formula & symmetry & case & functional & remark & result \\
\hline
ScTi$_{4}$Fe$_{5}$Sn$_{5}$ & R3m, no. 160 & - & GGA-PBE & - & atomic volume 19 Å3/atom \\
VWSe$_{4}$ & Cmmm, no. 65 & on the lattice of NbWSe4 & GGA-PBEsol & - & magnetic moment 0.1 μ_B/atom \\
TiMo & Pm$\bar{3}$m, no. 221 & - & GGA-PBE & - & density of electronic states g(E) within roughly 0.2 eV on either side of the Fermi level 1.776 states/eV per atom; Fermi velocity averaged over the Fermi surface 4.095 10⁵ m/s; direction-averaged ω$_{p}$ 8.332 eV; bulk resistivity × MFP, directional mean 3.723 10⁻¹⁶ Ω m² \\
Mo$_{4}$SSe$_{4}$Te$_{3}$ & P3m1, no. 156 & +3% biaxial strain in the (0001) plane & r2SCAN+rVV10 & - & lowest optical-branch frequency at the BZ center (negative for an imaginary mode) 15.68 cm⁻¹ \\
HfZrTiN$_{3}$ & C2/m, no. 12 & -0.5% biaxial strain in the (001) plane & PET-OMat-S (machine-learned potential) & - & atomic volume 11 Å3/atom \\
MoS$_{2}$ & - & freestanding sheet & BLYP & - & average in-plane Young's modulus of the sheet 107.5 N/m \\
ordered Zr$_{0.25}$Ti$_{0.75}$O$_{2}$ & C222, no. 21 & +3% uniaxial strain along [001], other dimensions held & GFN1-xTB (tight binding) & doubtful & directionally averaged hole effective mass (harmonic mean) 2.952 m₀ \\
CoAg$_{3}$ & P$\bar{6}$m2, no. 187 & - & GGA-PBE & - & density of electronic states g(E) within roughly 0.2 eV on either side of the Fermi level 0.758 states/eV per atom; Fermi velocity averaged over the Fermi surface 4.197 10⁵ m/s; DOS spin polarization near E$_{F}$ -61.35 %; maximum local spin moment 1.929 Bohr magnetons \\
IrCoAl2 & P4/mmm & - & GGA-PBEsol & - & ΔH$_{f}$ -0.8 eV per atom \\
KSbO$_{2}$ & R$\bar{3}$m, no. 166 & - & r²SCAN & - & calculated bandgap 0.3 eV \\
Ba2ScRuO6 & Fm-3m & - & GGA-PBEsol & - & magnetic moment 0.3 μ_B/atom \\
MgZnCl4 & P2/m & on the lattice of MgCdCl4 & PBE+D3(BJ) & - & ε(0) 8 \\